Calculated properties

| formula | space group | case | expt. | theory | remark | result |
|---|---|---|---|---|---|---|
| α-V3S | - | - | - | anisotropic Eliashberg theory in r2SCAN | - | superconducting temperature by anisotropic Eliashberg theory in r2SCAN, with any correction for spin-orbit coupling 4.8 K |
| Ga3CuTa2(10-11) surface | P63/mmc | - | - | r2SCAN meta-GGA | - | work function 4.4 eV |
| orthorhombic GaLiS2 | - | temperature: 300, mass of: Li, mass: 63.5 | - | Boltzmann equation in r2SCAN, with Li's mass set to 63.5 | - | share of the lattice thermal conductivity that is tunnelling between modes at 300 K by the Boltzmann equation in r2SCAN, with one element's mass changed 2.39 %; share of the heat-carrying phonons' scattering that is by four-phonon collisions at 300 K by the Boltzmann equation in r2SCAN, with one element's mass changed 9.9 %; free path beyond which half of the heat is carried at 300 K by the Boltzmann equation in r2SCAN, with one element's mass changed 122.0 nm; lattice thermal conductivity along a at 300 K by the Boltzmann equation in r2SCAN, with one element's mass changed 6.22 W/(m K); lattice thermal conductivity along b at 300 K by the Boltzmann equation in r2SCAN, with one element's mass changed 6.01 W/(m K); lattice thermal conductivity along c at 300 K by the Boltzmann equation in r2SCAN, with one element's mass changed 6.86 W/(m K) |
| AgCuAl2O4 | P-6m2 | - | - | r2SCAN meta-GGA | - | lattice thermal conductivity along a at 300 K by the Boltzmann equation in r2SCAN 45.30 W/(m K); lattice thermal conductivity along b at 300 K by the Boltzmann equation in r2SCAN 45.30 W/(m K); lattice thermal conductivity along c at 300 K by the Boltzmann equation in r2SCAN 33.94 W/(m K); free path beyond which half of the heat is carried at 300 K by the Boltzmann equation in r2SCAN 45.3 nm; mean lattice thermal conductivity with one isotope of each element at 300 K by the Boltzmann equation in r2SCAN 42.29 W/(m K); share of the heat-carrying phonons' scattering that is by four-phonon collisions at 300 K by the Boltzmann equation in r2SCAN 8.2 % |
| PtNi3Si4 | P21/m | - | - | isotropic Eliashberg theory in r2SCAN | - | superconducting temperature by isotropic Eliashberg theory 0.0 K |
| Mn | Im-3m | - | - | OFR2 | - | magnetic moment 0.0 μB/atom |
| VAlB | Cmcm | - | - | r2SCAN meta-GGA | - | bulk modulus 183 GPa |
| Mg2Si | Pnma | - | Mg2Si (Fm-3m): density = 2 g/cm³ (293 K, approximate value) | r2SCAN meta-GGA | - | density 2.18 g/cm³; energy above competing phases 89 meV/atom; cohesive energy 2.81 eV/atom; states at Fermi level 0.12 per eV per atom |
| CuBSeS | Cc | temperature: 600, bands: hse06, carriers: holes, doping: 19 | - | AMSET without the carriers' screening of phonons (r2SCAN's bands fitted to HSE06's, with spin-orbit coupling) | - | Seebeck coefficient with 10¹⁹ holes per cm³ at 600 K by AMSET 333 μV/K; peak power factor with holes at 600 K by AMSET 15.5 μW/(cm K²); peak power factor with holes at 600 K by AMSET along the best axis 29.2 μW/(cm K²); ratio of the best axis's peak power factor with holes at 600 K by AMSET to the worst axis's at that doping 6.7; peak figure of merit with holes at 600 K for an assumed lattice 0.66 |
| Pd7Se4 | P21212 | - | density = 9.39 g/cm³ (annealed at 405 C) | r2SCAN+rVV10 | - | density 9.27 g/cm³; energy above competing phases -8 meV/atom; cohesive energy 4.12 eV/atom; states at Fermi level 0.44 per eV per atom |
| Li3YMg4 | Im-3m | - | - | r2SCAN meta-GGA | - | magnetic moment 0.3 μB/atom |
| Al3CoO6 | R3 | - | - | HSE06 hybrid DFT | - | computed least direct gap 4.82 eV |
| Cu3Pd4(401) surface | C2/m | - | - | r2SCAN meta-GGA | perhaps lowered by a distortion | surface energy 1.5 J/m2 |
| Ba2S3 | I41md | - | - | r2SCAN meta-GGA | - | lattice thermal conductivity along a at 300 K by the Boltzmann equation in r2SCAN 0.74 W/(m K); lattice thermal conductivity along b at 300 K by the Boltzmann equation in r2SCAN 0.74 W/(m K); lattice thermal conductivity along c at 300 K by the Boltzmann equation in r2SCAN 0.45 W/(m K); free path beyond which half of the heat is carried at 300 K by the Boltzmann equation in r2SCAN 3.6 nm; mean lattice thermal conductivity with one isotope of each element at 300 K by the Boltzmann equation in r2SCAN 0.64 W/(m K); share of the heat-carrying phonons' scattering that is by four-phonon collisions at 300 K by the Boltzmann equation in r2SCAN 27.7 % |
| Ti2In2N | R-3m | (0001) surface | - | r2SCAN meta-GGA | - | surface energy 0.8 J/m2 |
| InPO4 | Pnma | - | InPO4 (orthorhombic, Cmcm): band gap = 4.5 eV | HSE06 hybrid DFT | - | computed band gap 4.9 eV |
| Ga3CuHf2 | Cm | - | - | Meep, on r2SCAN | - | wire-grid extinction ratio at 365 nm 33.5 dB; wire-grid transmittance at 365 nm 65 % |
| Bi2Pb2O2S3 | C2/m | temperature: 900, bands: hse06, doping: 19 | - | Boltzmann transport at a constant relaxation time (r2SCAN's bands fitted to HSE06's, with spin-orbit coupling) | - | Seebeck coefficient with 10¹⁹ holes per cm³ at 900 K from the bands alone 491 μV/K; conductivity mass with 10¹⁹ holes per cm³ at 900 K 0.90 mₑ; complexity factor with 10¹⁹ holes per cm³ at 900 K 2.2; peak power factor with holes at 900 K for 10 fs 47.3 μW/(cm K²); peak power factor with holes at 900 K for 10 fs along the best axis 69.0 μW/(cm K²); ratio of the best axis's peak power factor with holes at 900 K to the worst axis's at that doping 3.5 |
| inverse spinel SnZn2O4 | Imma | - | - | a fit to the RPA's screening (on r2SCAN's bands) | - | inverse range of the screening 1.42 Å⁻¹ |
| Fe2Sr3O5 | Immm | - | - | r2SCAN meta-GGA | - | free path beyond which half of the heat is carried at 300 K by the Boltzmann equation in r2SCAN 18.9 nm; share of the heat-carrying phonons' scattering that is by four-phonon collisions at 300 K by the Boltzmann equation in r2SCAN 7.5 % |
| Er2NiS | R-3m | - | - | r2SCAN meta-GGA | - | formation energy -1.2 eV/atom |
| SnCs2Sb2S6 | P-3 | - | - | r2SCAN+rVV10 | - | volume 30 Å³/atom |
| CaO | - | - | refractive index = 1.83 (cubic, at 589 nm, light microscopy) | r2SCAN, of the electrons alone, at long wavelengths | - | birefringence 0.000; refractive index 1.877 |
| Ga4SnSb2Se | I-42m | - | - | HSE06+D3 | - | computed least direct gap 0.85 eV; density 5.59 g/cm³; energy above competing phases 52 meV/atom |